{"compound": "ordered In0.4Al0.6P", "space_group": "R-3m, no. 166", "method": "GGA-PBEsol", "V/N [A^3/atom]": 17.7}